Simulation summary

According to PBEsol ΔSCF on r2SCAN+rVV10 geometries, a Cl atom (in Cl2Si; bonded to Si) of reacted Si2Cl6 (split into Cl2Si (on Ir), Cl3Si (on Ir) and Cl (on Ir)) on bare Ir(111) surface (adsorbed at an areal density of 0.98/nm²) (remark: not checked against measurements; other products may be lower) has a Cl 2p3/2 binding energy plus the adsorbate-free surface's work function minus the 2p3/2 binding energy of Cl bonded to Si in gaseous Si<sub>2</sub>Cl<sub>6</sub> of -1.93 eV.

According to r2SCAN+rVV10, the reaction SiHSiH3(g) + H* → SiH2(SiH3)* (insertion in a surface bond) at a surface Si atom that is rebonded to a step on H-terminated Si(001)-(2×1) with rebonded SB steps (surface supercell of 4.73 nm²) (remark: not checked against measurements; a structure isn't fully relaxed) has an E(product) − E(separated reactants) of -3.04 eV.

According to RPBE, Cu3Mn surface alloy on Cu(111), confined to the top layer (remark: the added element's arrangement is assumed) has a WF of 4.5 eV.

According to DD-PBE0 on HSE06 geometries, a Mg<sub>Si</sub> center in 4H-silicon carbide (4H polytype, charge 0, spin 1, on the quasi-cubic site of Si, about Cs symmetry, nucleus: Mg with 4 C at 2.06 to 2.15 Å, part of the defect, 2.15 Å from the atom with the most spin) has a ²⁵Mg quadrupolar coupling constant C<sub>Q</sub> of -13.4 MHz and a net spin within the atom's Voronoi cell of 0.095 electrons.